Simulation summary

LiHfIrSn (space group F-43m) by DFT (PBEsol) => static dielectric constant ε0 26.0
Ti2RuSi2 (space group Immm) by r2SCAN meta-GGA => average DOS within approximately ±0.2 eV of the Fermi level 0.618 states/eV per atom
WFe3 (space group Pm-3m) by r2SCAN meta-GGA => lowest optical-branch frequency at the BZ center (negative for an imaginary mode) 163.2 cm^-1
Bi4P2S3 (space group P-3m1) by sX-LDA => average volume per atom 24.8 Å³/atom